r²SCAN run on Zn₂CdMg₃O₆ [#156], iron at the zinc position (site 2 of 2), 1/6 substitution (remark: doubtful) finished: substitution energy = 1.1 eV
r²SCAN run on NbTiSiGe [#8], neutral titanium vacancy, supercell size: 32 atoms finished: density of states within about 0.4 eV of the Fermi level = 0.465 states/eV per atom
PBEsol run on TaNbCN [P3m1] finished: elastic constant C13 = 185.7 GPa, elastic constant C33 = 653.0 GPa, elastic constant C44 = 129.9 GPa, Poisson's ratio (Hill average) = 0.280, longitudinal speed of sound in a polycrystal = 6.982 km/s, transverse speed of sound in a polycrystal = 3.857 km/s
GFN1-xTB (tight binding) run on Zr2AuSe4 [Fd-3m] finished: calculated band gap = 0.0 eV
PBE run on TiTaSi₂ [#65], neutral titanium vacancy, 32-atom supercell, referenced to the pure elements finished: formation energy = 2.3 eV
PBE run on yttrium dodecaboride [#225] (remark: doubtful: it includes the strain energy of another functional's geometry) finished: formation energy = -0.2 eV per atom
rVV10 run on TiZrP₂Cl₂ [#6], two-dimensional crystal, number of layers: 2 finished: cleavage energy = 0.4 J/m²
r²SCAN run on hafnium(IV) carbide [#186], nitrogen at the carbon position (4-fold site), 1/16 substitution (remark: doubtful) finished: net spin moment of the cell = 1 μB
vdW-DF run on Sn₂MoS₆ [#12], two-dimensional crystal, number of layers: 2 finished: magnetic moment = 0.0 μB per atom
LDA run on HfSTe [#156], two-dimensional crystal, number of layers: 2 finished: work function = 5.0 eV
LAK run on Pd₂SrGe₂ [#139], neutral germanium vacancy, 25-atom supercell, referenced to the pure elements (remark: doubtful: it includes the strain energy of another functional's geometry) finished: formation energy = 1.2 eV
rev-vdW-DF2 run on TiWGe2Si2 [F222], (110) surface, 8.2 Å film finished: density of states within about 0.2 eV of the Fermi level = 0.595 states/eV per atom
PBEsol run on HfNb2TiC4 [C2/m], (010) surface, 7.9 Å film finished: mean distance to the nearest neighbour = 2.125 Å, distance between the film's outermost nuclei = 6.271 Å, shortest distance between two atoms = 2.051 Å
PBEsol run on SnCu₂Ag, (100)-oriented film, thickness: approx. 9 Å, indexing: ordered cell, substitution: In for outermost Sn finished: mean distance to the nearest neighbour = 2.647 Å, height between the outermost atoms = 7.088 Å, distance from a replaced site to the nearest atom of the rest of the film = 2.726 Å
PBEsol run on chalcopyrite CaGeN₂ finished: formation energy = -0.8 eV per atom
PBE run on In₂SiGeO₇ [#74] finished: formation energy = -1.8 eV per atom
SevenNet-0 (machine-learned potential) run on Fe₂RbAs₂ [#139] finished: volume = 21 Å³ per atom
r²SCAN run on ZnK₄P₂ [#166], (112̄0) facet, slab thickness = 11.3 Å finished: surface energy = 0.3 J/m²
r²SCAN run on ordered Zn₀.₇₅Cd₀.₂₅O [#221] finished: shear modulus (Hill average) = 66.33 GPa, Young's modulus (Hill average) = 176.9 GPa, Poisson's ratio (Hill average) = 0.334, longitudinal speed of sound in a polycrystal = 6.068 km/s, transverse speed of sound in a polycrystal = 3.030 km/s, elastic Debye temperature = 459.2 K
PBE run on TiIn [P-6m2], (11-20) surface, 4.6 Å film finished: density of states within about 0.2 eV of the Fermi level = 0.848 states/eV per atom, spin polarisation near the Fermi level = 19.55 %, largest spin moment on one atom = 0.699 μB
r²SCAN run on Mo₂NbWTa₂C₃N₃ [#8] finished: mean distance from Nb to its 6 nearest neighbours = 2.207 Å, mean distance from Mo to its 6 nearest neighbours = 2.181 Å
PET-OMat-S (machine-learned potential) run on Ga3ScAl2N6 [P31m], (10-10) surface, 9.8 Å film finished: surface energy = 1.9 J/m²
PBE run on yttrium monoaluminate [#167], (112̄0) facet, slab thickness = 5.3 Å finished: electron affinity = 2.3 eV
PBE run on ordered AlSb₀.₅As₀.₅ [#115], tin at the aluminum position, 1/16 substitution finished: substitution energy = 1.2 eV
PBE run on strontium dihydride [#225], (1 1 1) facet, slab thickness = 10.2 Å finished: ionization energy = 4.2 eV
r²SCAN run on A15 BiNb₃ finished: Poisson's ratio (Hill average) = 0.312, longitudinal speed of sound in a polycrystal = 5.001 km/s, transverse speed of sound in a polycrystal = 2.611 km/s, elastic Debye temperature = 324.9 K
HSE06 run on ordered HgS₀.₅Se₀.₅ [#156], (112̄0) facet, slab thickness = 8.5 Å finished: calculated smallest direct gap = 1.671 eV
optB88-vdW run on WSe2, sheet finished: electron affinity = 3.7 eV
r²SCANh run on ordered Mg₀.₅Cd₀.₅Te [#156] finished: calculated widest gap near the Fermi level = 2.456 eV, calculated gap between filled and empty levels = 2.456 eV
PBE run on wurtzite zinc monoselenide [#186], iron at the zinc position, biaxial ε∥ = +2% on (0001), 12.5% Fe finished: lattice constant a = 4.131 Å, lattice constant c = 6.564 Å, mean distance from the doped site to its 4 nearest neighbours = 2.482 Å, change in volume per atom = -0.235 %
r²SCAN run on Ga₂Te₂S [#9], neutral gallium vacancy (next to 1 S and 3 Te), supercell size: 40 atoms finished: largest spin moment on one atom = 0.149 μB
PBE+D3 run on GePbSi2C3Sn [Cm] finished: density of states within about 0.4 eV of the Fermi level = 0.106 states/eV per atom